Simulation summary

## YScCS (R3m), Zr substituting for Y, 1 in 13
r2SCAN meta-GGA results
substitutional energy: -0.43 eV